Relaxed structures from a DFT study of an adlayer of Me-amd on Al-terminated NiAl(100)

They can include metastable forms and reference structures, such as a clean host or a free molecule. Learned potentials proposed many of the starting structures, and made any amorphous part.

A slab (Al72C8H18N4Ni54), relaxed in rev-vdW-DF2 with the first 72 atoms held:
156
Lattice="12.2214 0 0 0 12.2214 0 0 0 27.5" pbc="T T F"
Al 2.037 0 6
Al 6.111 0 6
Al 10.184 0 6
Al 0 2.037 6
Al 4.074 2.037 6
Al 8.148 2.037 6
Al 2.037 4.074 6
Al 6.111 4.074 6
Al 10.184 4.074 6
Al 0 6.111 6
Al 4.074 6.111 6
Al 8.148 6.111 6
Al 2.037 8.148 6
Al 6.111 8.148 6
Al 10.184 8.148 6
Al 0 10.184 6
Al 4.074 10.184 6
Al 8.148 10.184 6
Ni 0 0 7.44
Ni 4.074 0 7.44
Ni 8.148 0 7.44
Ni 2.037 2.037 7.44
Ni 6.111 2.037 7.44
Ni 10.184 2.037 7.44
Ni 0 4.074 7.44
Ni 4.074 4.074 7.44
Ni 8.148 4.074 7.44
Ni 2.037 6.111 7.44
Ni 6.111 6.111 7.44
Ni 10.184 6.111 7.44
Ni 0 8.148 7.44
Ni 4.074 8.148 7.44
Ni 8.148 8.148 7.44
Ni 2.037 10.184 7.44
Ni 6.111 10.184 7.44
Ni 10.184 10.184 7.44
Al 2.037 0 8.881
Al 6.111 0 8.881
Al 10.184 0 8.881
Al 0 2.037 8.881
Al 4.074 2.037 8.881
Al 8.148 2.037 8.881
Al 2.037 4.074 8.881
Al 6.111 4.074 8.881
Al 10.184 4.074 8.881
Al 0 6.111 8.881
Al 4.074 6.111 8.881
Al 8.148 6.111 8.881
Al 2.037 8.148 8.881
Al 6.111 8.148 8.881
Al 10.184 8.148 8.881
Al 0 10.184 8.881
Al 4.074 10.184 8.881
Al 8.148 10.184 8.881
Ni 0 0 10.321
Ni 4.074 0 10.321
Ni 8.148 0 10.321
Ni 2.037 2.037 10.321
Ni 6.111 2.037 10.321
Ni 10.184 2.037 10.321
Ni 0 4.074 10.321
Ni 4.074 4.074 10.321
Ni 8.148 4.074 10.321
Ni 2.037 6.111 10.321
Ni 6.111 6.111 10.321
Ni 10.184 6.111 10.321
Ni 0 8.148 10.321
Ni 4.074 8.148 10.321
Ni 8.148 8.148 10.321
Ni 2.037 10.184 10.321
Ni 6.111 10.184 10.321
Ni 10.184 10.184 10.321
Al 2.039 0.002 11.77
Al 6.107 0.013 11.765
Al 0.002 2.021 11.764
Al 4.072 2.035 11.77
Al 8.132 2.052 11.792
Al 2.053 4.072 11.764
Al 6.111 4.074 11.775
Al 10.171 4.078 11.765
Al 4.089 6.096 11.792
Al 8.15 6.113 11.77
Al 12.217 6.124 11.765
Al 6.112 8.131 11.764
Al 10.183 8.146 11.77
Al 2.022 8.163 11.792
Al 0 10.184 11.775
Al 4.061 10.188 11.765
Al 8.164 10.183 11.764
Al 10.199 12.207 11.792
Ni 0.005 4.069 13.087
Ni 6.115 10.18 13.087
Ni 8.156 0.012 13.242
Ni 10.173 2.028 13.242
Ni 2.046 6.122 13.242
Ni 4.062 8.139 13.242
Ni 0.059 0.05 13.296
Ni 4.053 0.021 13.283
Ni 2.052 2.022 13.274
Ni 6.051 1.982 13.292
Ni 4.024 4.016 13.296
Ni 8.202 4.133 13.292
Ni 10.164 6.132 13.283
Ni 6.169 6.16 13.296
Ni 8.163 8.133 13.274
Ni 12.162 8.093 13.292
Ni 10.135 10.126 13.296
Ni 2.092 10.244 13.292
Al 6.116 4.069 14.49
Al 0.005 10.179 14.49
Al 8.126 2.058 14.629
Al 12.215 2.11 14.626
Al 1.964 4.08 14.625
Al 10.261 4.069 14.623
Al 0.005 6.034 14.623
Al 4.093 6.092 14.626
Al 2.015 8.169 14.629
Al 6.105 8.22 14.626
Al 4.151 10.18 14.623
Al 8.075 10.191 14.626
Al 6.115 12.145 14.623
Al 10.203 12.203 14.626
Al 2.052 0.024 14.696
Al 4.05 2.022 14.695
Al 8.163 6.135 14.695
Al 10.161 8.132 14.695
N 2.259 0.16 16.622
N 3.913 1.817 16.622
N 8.37 6.271 16.622
N 10.024 7.927 16.622
H 4.97 3.602 16.845
H 6.586 5.21 16.846
H 11.08 9.713 16.846
H 0.476 11.319 16.846
C 3.175 0.899 17.263
C 9.286 7.01 17.263
C 4.76 2.695 17.432
C 7.493 5.422 17.433
C 10.871 8.805 17.432
C 1.383 11.532 17.433
H 5.729 2.228 17.686
H 7.963 4.454 17.687
H 11.841 8.339 17.686
H 1.852 10.565 17.688
H 4.257 3.025 18.353
H 7.161 5.925 18.354
H 10.368 9.135 18.354
H 1.05 12.035 18.353
C 3.395 0.681 18.741
C 9.506 6.79 18.741
H 4.433 0.895 19.016
H 9.292 5.752 19.016
H 10.544 7.005 19.016
H 3.181 11.864 19.017
H 2.743 1.332 19.347
H 8.855 7.442 19.348

A slab (Al72C8H18N4Ni54), relaxed in rev-vdW-DF2 with the first 72 atoms held:
156
Lattice="12.2214 0 0 0 12.2214 0 0 0 27.5" pbc="T T F"
Al 2.037 0 6
Al 6.111 0 6
Al 10.184 0 6
Al 0 2.037 6
Al 4.074 2.037 6
Al 8.148 2.037 6
Al 2.037 4.074 6
Al 6.111 4.074 6
Al 10.184 4.074 6
Al 0 6.111 6
Al 4.074 6.111 6
Al 8.148 6.111 6
Al 2.037 8.148 6
Al 6.111 8.148 6
Al 10.184 8.148 6
Al 0 10.184 6
Al 4.074 10.184 6
Al 8.148 10.184 6
Ni 0 0 7.44
Ni 4.074 0 7.44
Ni 8.148 0 7.44
Ni 2.037 2.037 7.44
Ni 6.111 2.037 7.44
Ni 10.184 2.037 7.44
Ni 0 4.074 7.44
Ni 4.074 4.074 7.44
Ni 8.148 4.074 7.44
Ni 2.037 6.111 7.44
Ni 6.111 6.111 7.44
Ni 10.184 6.111 7.44
Ni 0 8.148 7.44
Ni 4.074 8.148 7.44
Ni 8.148 8.148 7.44
Ni 2.037 10.184 7.44
Ni 6.111 10.184 7.44
Ni 10.184 10.184 7.44
Al 2.037 0 8.881
Al 6.111 0 8.881
Al 10.184 0 8.881
Al 0 2.037 8.881
Al 4.074 2.037 8.881
Al 8.148 2.037 8.881
Al 2.037 4.074 8.881
Al 6.111 4.074 8.881
Al 10.184 4.074 8.881
Al 0 6.111 8.881
Al 4.074 6.111 8.881
Al 8.148 6.111 8.881
Al 2.037 8.148 8.881
Al 6.111 8.148 8.881
Al 10.184 8.148 8.881
Al 0 10.184 8.881
Al 4.074 10.184 8.881
Al 8.148 10.184 8.881
Ni 0 0 10.321
Ni 4.074 0 10.321
Ni 8.148 0 10.321
Ni 2.037 2.037 10.321
Ni 6.111 2.037 10.321
Ni 10.184 2.037 10.321
Ni 0 4.074 10.321
Ni 4.074 4.074 10.321
Ni 8.148 4.074 10.321
Ni 2.037 6.111 10.321
Ni 6.111 6.111 10.321
Ni 10.184 6.111 10.321
Ni 0 8.148 10.321
Ni 4.074 8.148 10.321
Ni 8.148 8.148 10.321
Ni 2.037 10.184 10.321
Ni 6.111 10.184 10.321
Ni 10.184 10.184 10.321
Al 8.168 6.109 11.749
Al 2.037 -0.001 11.796
Al 10.214 0.009 11.764
Al 0.008 2.02 11.768
Al 4.077 2.026 11.792
Al 8.134 2.041 11.773
Al 6.104 4.05 11.761
Al 2.055 4.083 11.789
Al 10.169 4.075 11.75
Al 0.006 6.131 11.762
Al 4.058 6.101 11.788
Al 10.198 8.142 11.773
Al 2.033 8.16 11.79
Al 6.101 8.164 11.766
Al 0.008 10.191 11.783
Al 4.074 10.19 11.796
Al 8.117 10.175 11.763
Al 6.099 12.216 11.785
Ni 12.191 4.074 13.085
Ni 6.148 6.108 13.077
Ni 8.195 -0.001 13.158
Ni 10.173 2.05 13.248
Ni 8.184 4.071 13.24
Ni 10.154 6.112 13.248
Ni 8.158 8.133 13.243
Ni 10.131 10.182 13.156
Ni 0.027 0.055 13.332
Ni 2.06 2.033 13.288
Ni 6.083 2.057 13.314
Ni 4.062 4.021 13.332
Ni 2.051 6.163 13.324
Ni 0.022 8.122 13.309
Ni 4.047 8.158 13.286
Ni 6.087 10.128 13.326
Ni 2.049 10.212 13.334
Ni 4.056 12.206 13.347
Al 12.144 10.187 14.545
Al 8.144 2.012 14.63
Al 12.215 2.14 14.62
Al 1.964 4.099 14.63
Al 10.212 4.077 14.636
Al 6.158 4.151 14.556
Al 12.184 6.033 14.565
Al 4.152 6.092 14.621
Al 8.121 6.106 14.636
Al 6.117 8.042 14.616
Al 10.184 8.173 14.633
Al 8.156 10.191 14.63
Al 6.186 12.212 14.551
Al 10.171 12.21 14.624
Al 2.028 0.027 14.717
Al 4.064 2.003 14.715
Al 2.037 8.19 14.7
Al 4.078 10.165 14.706
N 3.854 1.884 16.647
N 2.279 8.277 16.626
N 4.018 9.85 16.632
N 2.128 0.292 16.651
H 5.234 3.46 16.798
H 0.423 11.298 16.79
H 0.437 7.313 16.888
H 5.251 11.522 16.903
C 2.982 1.098 17.3
C 3.267 8.931 17.256
C 1.376 7.46 17.444
C 4.974 10.603 17.446
C 4.715 2.75 17.46
C 1.152 11.778 17.46
H 5.911 10.044 17.625
H 1.79 6.459 17.66
H 5.495 2.181 17.996
H 0.577 0.219 18.128
H 1.621 10.975 18.056
H 4.141 3.355 18.18
H 1.109 7.958 18.389
H 4.547 10.91 18.414
C 3.569 8.594 18.699
C 2.946 1.155 18.809
H 3.264 7.569 18.932
H 4.644 8.681 18.894
H 2.304 1.991 19.137
H 2.542 0.237 19.245
H 3.944 1.323 19.228
H 3.047 9.267 19.4

A slab (Al72C12H27N6Ni54), relaxed in rev-vdW-DF2 with the first 72 atoms held:
171
Lattice="12.2214 0 0 0 12.2214 0 0 0 27.5" pbc="T T F"
Al 2.037 0 6
Al 6.111 0 6
Al 10.184 0 6
Al 0 2.037 6
Al 4.074 2.037 6
Al 8.148 2.037 6
Al 2.037 4.074 6
Al 6.111 4.074 6
Al 10.184 4.074 6
Al 0 6.111 6
Al 4.074 6.111 6
Al 8.148 6.111 6
Al 2.037 8.148 6
Al 6.111 8.148 6
Al 10.184 8.148 6
Al 0 10.184 6
Al 4.074 10.184 6
Al 8.148 10.184 6
Ni 0 0 7.44
Ni 4.074 0 7.44
Ni 8.148 0 7.44
Ni 2.037 2.037 7.44
Ni 6.111 2.037 7.44
Ni 10.184 2.037 7.44
Ni 0 4.074 7.44
Ni 4.074 4.074 7.44
Ni 8.148 4.074 7.44
Ni 2.037 6.111 7.44
Ni 6.111 6.111 7.44
Ni 10.184 6.111 7.44
Ni 0 8.148 7.44
Ni 4.074 8.148 7.44
Ni 8.148 8.148 7.44
Ni 2.037 10.184 7.44
Ni 6.111 10.184 7.44
Ni 10.184 10.184 7.44
Al 2.037 0 8.881
Al 6.111 0 8.881
Al 10.184 0 8.881
Al 0 2.037 8.881
Al 4.074 2.037 8.881
Al 8.148 2.037 8.881
Al 2.037 4.074 8.881
Al 6.111 4.074 8.881
Al 10.184 4.074 8.881
Al 0 6.111 8.881
Al 4.074 6.111 8.881
Al 8.148 6.111 8.881
Al 2.037 8.148 8.881
Al 6.111 8.148 8.881
Al 10.184 8.148 8.881
Al 0 10.184 8.881
Al 4.074 10.184 8.881
Al 8.148 10.184 8.881
Ni 0 0 10.321
Ni 4.074 0 10.321
Ni 8.148 0 10.321
Ni 2.037 2.037 10.321
Ni 6.111 2.037 10.321
Ni 10.184 2.037 10.321
Ni 0 4.074 10.321
Ni 4.074 4.074 10.321
Ni 8.148 4.074 10.321
Ni 2.037 6.111 10.321
Ni 6.111 6.111 10.321
Ni 10.184 6.111 10.321
Ni 0 8.148 10.321
Ni 4.074 8.148 10.321
Ni 8.148 8.148 10.321
Ni 2.037 10.184 10.321
Ni 6.111 10.184 10.321
Ni 10.184 10.184 10.321
Al 8.172 6.101 11.745
Al 2.037 0.002 11.78
Al 6.1 0.002 11.761
Al 0.005 2.02 11.75
Al 4.068 2.027 11.771
Al 8.136 2.05 11.777
Al 2.054 4.09 11.771
Al 6.111 4.069 11.753
Al 10.167 4.071 11.754
Al 0.012 6.135 11.767
Al 4.085 6.106 11.797
Al 10.202 8.146 11.774
Al 2.018 8.158 11.792
Al 6.107 8.153 11.769
Al 4.054 10.196 11.765
Al 8.128 10.171 11.772
Al 12.215 10.187 11.78
Al 10.211 12.201 11.777
Ni 12.205 4.062 13.045
Ni 8.185 0.007 13.159
Ni 6.065 2.029 13.242
Ni 10.173 2.023 13.229
Ni 6.219 6.127 13.181
Ni 6.032 10.184 13.212
Ni 4.054 -0.001 13.336
Ni 0.044 0.086 13.289
Ni 2.055 2.038 13.272
Ni 4.026 4.018 13.285
Ni 8.207 4.09 13.3
Ni 10.168 6.112 13.252
Ni 2.082 6.166 13.325
Ni 8.182 8.101 13.253
Ni 4.035 8.178 13.257
Ni 10.094 10.118 13.283
Ni 2.066 10.222 13.311
Ni 12.21 8.107 13.366
Al 6.176 0.004 14.543
Al 6.116 4.088 14.474
Al 12.185 10.225 14.484
Al 8.133 2.019 14.635
Al 12.215 2.139 14.616
Al 1.964 4.096 14.622
Al 10.264 4.053 14.629
Al 12.203 5.993 14.566
Al 4.184 6.103 14.613
Al 6.115 8.136 14.585
Al 8.052 10.18 14.614
Al 10.175 12.197 14.619
Al 2.025 0.039 14.696
Al 4.062 2.017 14.689
Al 8.179 6.103 14.668
Al 10.175 8.113 14.687
Al 2.032 8.198 14.696
Al 4.076 10.181 14.68
N 2.127 0.309 16.631
N 3.835 1.917 16.625
N 8.312 6.3 16.602
N 9.893 8.027 16.617
N 2.357 8.229 16.623
N 4.03 9.872 16.613
H 5.079 3.592 16.767
H 7.394 4.439 16.84
H 0.372 11.403 16.767
H 0.647 7.05 16.899
H 11.551 9.272 16.868
H 5.172 11.605 16.894
C 8.984 7.266 17.243
C 3.342 8.904 17.235
C 2.983 1.113 17.279
C 4.666 2.816 17.429
C 7.518 5.372 17.411
C 1.578 7.291 17.436
C 10.647 8.985 17.427
C 4.964 10.659 17.421
C 1.154 11.791 17.438
H 6.508 5.768 17.631
H 2.104 6.333 17.597
H 10.079 9.914 17.619
H 5.938 10.152 17.553
H 5.52 2.292 17.898
H 1.608 10.926 17.956
H 0.643 0.212 18.174
H 4.087 3.343 18.204
H 8.023 5.102 18.351
H 1.295 7.722 18.41
H 10.979 8.552 18.384
H 4.548 10.915 18.408
C 8.694 7.522 18.704
C 3.713 8.536 18.655
C 2.973 1.138 18.79
H 3.519 7.474 18.841
H 4.777 8.725 18.838
H 8.783 8.591 18.931
H 7.678 7.204 18.964
H 2.613 0.193 19.208
H 3.974 1.33 19.192
H 2.307 1.939 19.156
H 9.396 6.981 19.361
H 3.137 9.115 19.398

A slab (Al72C12H27N6Ni54), relaxed in rev-vdW-DF2 with the first 72 atoms held:
171
Lattice="12.2214 0 0 0 12.2214 0 0 0 27.5" pbc="T T F"
Al 2.037 0 6
Al 6.111 0 6
Al 10.184 0 6
Al 0 2.037 6
Al 4.074 2.037 6
Al 8.148 2.037 6
Al 2.037 4.074 6
Al 6.111 4.074 6
Al 10.184 4.074 6
Al 0 6.111 6
Al 4.074 6.111 6
Al 8.148 6.111 6
Al 2.037 8.148 6
Al 6.111 8.148 6
Al 10.184 8.148 6
Al 0 10.184 6
Al 4.074 10.184 6
Al 8.148 10.184 6
Ni 0 0 7.44
Ni 4.074 0 7.44
Ni 8.148 0 7.44
Ni 2.037 2.037 7.44
Ni 6.111 2.037 7.44
Ni 10.184 2.037 7.44
Ni 0 4.074 7.44
Ni 4.074 4.074 7.44
Ni 8.148 4.074 7.44
Ni 2.037 6.111 7.44
Ni 6.111 6.111 7.44
Ni 10.184 6.111 7.44
Ni 0 8.148 7.44
Ni 4.074 8.148 7.44
Ni 8.148 8.148 7.44
Ni 2.037 10.184 7.44
Ni 6.111 10.184 7.44
Ni 10.184 10.184 7.44
Al 2.037 0 8.881
Al 6.111 0 8.881
Al 10.184 0 8.881
Al 0 2.037 8.881
Al 4.074 2.037 8.881
Al 8.148 2.037 8.881
Al 2.037 4.074 8.881
Al 6.111 4.074 8.881
Al 10.184 4.074 8.881
Al 0 6.111 8.881
Al 4.074 6.111 8.881
Al 8.148 6.111 8.881
Al 2.037 8.148 8.881
Al 6.111 8.148 8.881
Al 10.184 8.148 8.881
Al 0 10.184 8.881
Al 4.074 10.184 8.881
Al 8.148 10.184 8.881
Ni 0 0 10.321
Ni 4.074 0 10.321
Ni 8.148 0 10.321
Ni 2.037 2.037 10.321
Ni 6.111 2.037 10.321
Ni 10.184 2.037 10.321
Ni 0 4.074 10.321
Ni 4.074 4.074 10.321
Ni 8.148 4.074 10.321
Ni 2.037 6.111 10.321
Ni 6.111 6.111 10.321
Ni 10.184 6.111 10.321
Ni 0 8.148 10.321
Ni 4.074 8.148 10.321
Ni 8.148 8.148 10.321
Ni 2.037 10.184 10.321
Ni 6.111 10.184 10.321
Ni 10.184 10.184 10.321
Al 2.058 12.213 11.746
Al 6.122 0.026 11.768
Al 4.09 2.038 11.775
Al 8.128 2.046 11.792
Al 12.218 2.041 11.769
Al 2.018 4.061 11.772
Al 6.104 4.076 11.78
Al 10.165 4.08 11.762
Al 4.101 6.091 11.777
Al 8.147 6.113 11.778
Al 12.215 6.111 11.759
Al 6.118 8.132 11.75
Al 10.179 8.138 11.77
Al 2.026 8.162 11.777
Al 0.001 10.181 11.755
Al 4.054 10.183 11.754
Al 8.163 10.199 11.771
Al 10.195 12.216 11.798
Ni 6.091 10.175 13.044
Ni 0.103 0.016 13.186
Ni 12.142 4.071 13.211
Ni 2.08 6.12 13.162
Ni 4.066 8.136 13.223
Ni 12.182 8.139 13.241
Ni 4.053 0.005 13.253
Ni 8.19 0.053 13.325
Ni 2.069 1.993 13.253
Ni 10.146 2.062 13.263
Ni 3.984 4.013 13.287
Ni 8.176 4.107 13.307
Ni 10.172 6.101 13.317
Ni 6.153 6.196 13.283
Ni 8.17 8.146 13.279
Ni 10.137 10.129 13.278
Ni 2.092 10.203 13.304
Ni 6.097 2 13.367
Al 6.075 4.12 14.487
Al 0.069 6.112 14.542
Al 12.22 10.198 14.481
Al 0.002 2.027 14.587
Al 1.94 4.071 14.614
Al 4.07 6.093 14.625
Al 2.028 8.131 14.636
Al 6.104 8.249 14.616
Al 4.152 10.164 14.63
Al 8.074 10.206 14.622
Al 6.089 12.106 14.565
Al 10.289 12.208 14.621
Al 4.062 2.007 14.688
Al 8.141 2.084 14.695
Al 10.186 4.067 14.679
Al 8.145 6.142 14.682
Al 10.185 8.119 14.677
Al 2.066 12.217 14.67
N 2.193 0.199 16.602
N 3.771 1.929 16.617
N 8.449 2.13 16.625
N 10.105 3.79 16.614
N 8.244 6.42 16.613
N 9.943 8.032 16.609
H 1.284 10.558 16.843
H 6.749 0.933 16.893
H 5.413 3.194 16.866
H 7.145 4.667 16.878
H 11.208 5.552 16.872
H 11.77 9.005 16.871
C 2.86 1.168 17.243
C 9.412 2.83 17.243
C 8.977 7.35 17.241
C 7.67 1.194 17.439
C 4.513 2.897 17.427
C 10.988 4.627 17.43
C 7.351 5.597 17.43
C 10.825 8.872 17.422
C 1.395 11.495 17.41
H 8.206 0.244 17.622
H 3.935 3.82 17.618
H 11.959 4.14 17.636
H 6.38 6.089 17.623
H 10.401 9.877 17.605
H 0.38 11.885 17.616
H 7.367 1.634 18.403
H 4.85 2.469 18.385
H 10.518 4.923 18.382
H 7.81 5.31 18.391
H 11.081 8.4 18.383
H 1.891 11.234 18.358
C 2.562 1.432 18.701
C 9.745 2.506 18.683
C 8.681 7.664 18.691
H 9.589 1.439 18.881
H 2.646 2.503 18.921
H 10.79 2.744 18.905
H 7.619 7.507 18.909
H 8.921 8.71 18.915
H 1.546 1.112 18.957
H 3.262 0.898 19.365
H 9.113 3.071 19.389
H 9.265 7.031 19.38

A slab (Al72C12H27N6Ni54), relaxed in rev-vdW-DF2 with the first 72 atoms held:
171
Lattice="12.2214 0 0 0 12.2214 0 0 0 27.5" pbc="T T F"
Al 2.037 0 6
Al 6.111 0 6
Al 10.184 0 6
Al 0 2.037 6
Al 4.074 2.037 6
Al 8.148 2.037 6
Al 2.037 4.074 6
Al 6.111 4.074 6
Al 10.184 4.074 6
Al 0 6.111 6
Al 4.074 6.111 6
Al 8.148 6.111 6
Al 2.037 8.148 6
Al 6.111 8.148 6
Al 10.184 8.148 6
Al 0 10.184 6
Al 4.074 10.184 6
Al 8.148 10.184 6
Ni 0 0 7.44
Ni 4.074 0 7.44
Ni 8.148 0 7.44
Ni 2.037 2.037 7.44
Ni 6.111 2.037 7.44
Ni 10.184 2.037 7.44
Ni 0 4.074 7.44
Ni 4.074 4.074 7.44
Ni 8.148 4.074 7.44
Ni 2.037 6.111 7.44
Ni 6.111 6.111 7.44
Ni 10.184 6.111 7.44
Ni 0 8.148 7.44
Ni 4.074 8.148 7.44
Ni 8.148 8.148 7.44
Ni 2.037 10.184 7.44
Ni 6.111 10.184 7.44
Ni 10.184 10.184 7.44
Al 2.037 0 8.881
Al 6.111 0 8.881
Al 10.184 0 8.881
Al 0 2.037 8.881
Al 4.074 2.037 8.881
Al 8.148 2.037 8.881
Al 2.037 4.074 8.881
Al 6.111 4.074 8.881
Al 10.184 4.074 8.881
Al 0 6.111 8.881
Al 4.074 6.111 8.881
Al 8.148 6.111 8.881
Al 2.037 8.148 8.881
Al 6.111 8.148 8.881
Al 10.184 8.148 8.881
Al 0 10.184 8.881
Al 4.074 10.184 8.881
Al 8.148 10.184 8.881
Ni 0 0 10.321
Ni 4.074 0 10.321
Ni 8.148 0 10.321
Ni 2.037 2.037 10.321
Ni 6.111 2.037 10.321
Ni 10.184 2.037 10.321
Ni 0 4.074 10.321
Ni 4.074 4.074 10.321
Ni 8.148 4.074 10.321
Ni 2.037 6.111 10.321
Ni 6.111 6.111 10.321
Ni 10.184 6.111 10.321
Ni 0 8.148 10.321
Ni 4.074 8.148 10.321
Ni 8.148 8.148 10.321
Ni 2.037 10.184 10.321
Ni 6.111 10.184 10.321
Ni 10.184 10.184 10.321
Al 12.2 2.046 11.746
Al 8.141 6.126 11.75
Al 10.168 -0.001 11.775
Al 4.063 2.042 11.798
Al 8.137 2.011 11.767
Al 2.036 4.078 11.755
Al 6.095 4.059 11.771
Al 10.205 4.075 11.754
Al 0.01 6.097 11.777
Al 4.079 6.12 11.769
Al 2.043 8.147 11.759
Al 6.111 8.145 11.778
Al 10.158 8.168 11.777
Al 0.019 10.197 11.772
Al 4.093 10.178 11.762
Al 8.155 10.183 11.78
Al 2.041 12.217 11.769
Al 6.13 12.213 11.792
Ni 8.167 4.083 13.043
Ni 1.934 2.021 13.185
Ni 2.075 6.119 13.241
Ni 10.192 6.123 13.224
Ni 12.178 8.138 13.164
Ni 2.116 10.187 13.211
Ni 12.19 0.043 13.252
Ni 6.069 1.984 13.325
Ni 10.205 2.032 13.253
Ni 4.122 4.129 13.278
Ni 12.166 4.056 13.304
Ni 6.088 6.112 13.279
Ni 8.105 8.062 13.282
Ni 4.086 8.157 13.316
Ni 6.083 10.152 13.306
Ni 10.274 10.245 13.287
Ni 4.112 12.197 13.262
Ni 8.162 0.036 13.367
Al 2.039 4.06 14.479
Al 1.969 8.146 14.541
Al 8.184 10.138 14.486
Al 2.035 0.01 14.587
Al 3.97 2.05 14.621
Al 8.17 2.152 14.564
Al 6.185 4.053 14.622
Al 10.106 4.094 14.629
Al 8.153 6.009 14.615
Al 0.009 6.127 14.637
Al 10.187 8.165 14.626
Al 0.098 10.187 14.614
Al 10.197 0.03 14.688
Al 12.193 2.042 14.669
Al 4.074 6.139 14.675
Al 6.113 8.116 14.681
Al 4.072 10.191 14.677
Al 6.117 12.174 14.695
N 10.489 0.108 16.617
N 12.064 1.84 16.601
N 4.316 6.224 16.607
N 6.012 7.84 16.612
N 4.152 10.469 16.612
N 5.808 12.13 16.624
H 0.749 3.705 16.84
H 7.508 1.104 16.892
H 2.492 5.246 16.867
H 3.052 8.707 16.874
H 7.107 9.595 16.875
H 8.852 11.057 16.862
C 11.397 0.871 17.242
C 5.28 6.909 17.24
C 4.843 11.43 17.241
C 6.588 0.844 17.438
C 0.637 2.769 17.409
C 3.435 5.383 17.419
C 6.9 8.666 17.43
C 3.266 9.635 17.427
C 9.748 11.361 17.426
H 6.052 1.794 17.62
H 1.651 2.379 17.619
H 3.862 4.379 17.605
H 7.871 8.177 17.629
H 2.292 10.121 17.624
H 10.33 10.441 17.622
H 6.89 0.404 18.402
H 0.137 3.032 18.354
H 3.176 5.855 18.38
H 6.436 8.956 18.387
H 3.73 9.347 18.384
H 9.404 11.79 18.381
C 11.692 0.612 18.702
C 5.573 6.597 18.69
C 4.506 11.756 18.679
H 4.675 0.599 18.882
H 5.34 5.55 18.913
H 6.634 6.762 18.911
H 3.455 11.532 18.892
H 11.608 11.763 18.926
H 0.485 0.934 18.96
H 10.989 1.148 19.362
H 4.983 7.226 19.377
H 5.124 11.179 19.388
